We ran PBE on B12C2Ti [R-3m, No. 166] and found that its density of states within about 0.4 eV of the Fermi level is 0.261 states/eV per atom.
We ran GFN1-xTB (tight binding) on MoS8TaW2 [Pmm2, No. 25] (+4.5% shear strain between [100] and [001]) and found that its density of states within about 0.4 eV of the Fermi level is 0.280 states/eV per atom, its energy relative to the unstrained cell is 7.211 meV/atom and its shear stress is 3.043 GPa.
When C12CdNa [P6/mmm, No. 191] is calculated with PBEsol, the density of states within about 0.4 eV of the Fermi level is 0.155 states/eV per atom.
We ran TPSS on InBN2 [R32] and found that its density of states within about 0.4 eV of the Fermi level is 0.127 states/eV per atom.
When AlC2Ta3 [P63/mmc, No. 194] (-2.25% biaxial strain in the (0001) plane) is calculated with LAK, the density of states within about 0.4 eV of the Fermi level is 0.128 states/eV per atom.
When Co2RuSi8Ti [P4/mmm, No. 123] is calculated with SCAN, the density of states within about 0.4 eV of the Fermi level is 0.224 states/eV per atom.
We ran r²SCAN+D4 on Ga2NAs [Cm] (-0.5% biaxial strain in the (001) plane) and found that its density of states within about 0.4 eV of the Fermi level is 0.056 states/eV per atom.
When CSi11 [Pm, No. 6] is calculated with PBE, the density of states within about 0.4 eV of the Fermi level is 0.066 states/eV per atom.
We ran PBEsol on Al11Ni2TaTi2 [P4mm, No. 99] (+2% biaxial strain in the (100) plane) and found that its density of states within about 0.4 eV of the Fermi level is 0.417 states/eV per atom.
When As4Ga4ScTa2Y [C222, No. 21] is calculated with PBE, the density of states within about 0.4 eV of the Fermi level is 0.423 states/eV per atom.
When Nb2Se7TeW2 [Cm, No. 8] (-1.5% biaxial strain in the (100) plane) is calculated with GFN1-xTB (tight binding), the density of states within about 0.4 eV of the Fermi level is 0.565 states/eV per atom, the energy relative to the unstrained cell is 3.020 meV/atom and the mean in-plane stress, positive in tension is -1.689 GPa.
When CCrOTi [Cm, No. 8] (on the lattice of CrTiCN) is calculated with PW91, the density of states within about 0.4 eV of the Fermi level is 0.555 states/eV per atom and the largest spin moment on one atom is 1.627 μB.
We ran r2SCAN on Mo4Nb3TaW4 [Cm, No. 8] (remark: doubtful: the k-mesh, or the interpolation on it, may be too coarse) and found that its density of states within about 0.4 eV of the Fermi level is 0.532 states/eV per atom.
When Te (tellurium) [C2/m, No. 12] is calculated with PBE+D3(BJ), the density of states within about 0.4 eV of the Fermi level is 0.536 states/eV per atom and the energy relative to the P3121 structure is 23.71 meV/atom.
We ran LDA on Cu5Nb [P6322, No. 182] (remark: doubtful: the average over energy may be far from the value at the Fermi level itself, and can even change the other way) and found that its density of states within about 0.4 eV of the Fermi level is 0.609 states/eV per atom.
When NiCo2B [Pnma] is calculated with PBEsol, the density of states within about 0.4 eV of the Fermi level is 1.023 states/eV per atom, the spin polarisation near the Fermi level is -51.96 % and the largest spin moment on one atom is 1.127 μB.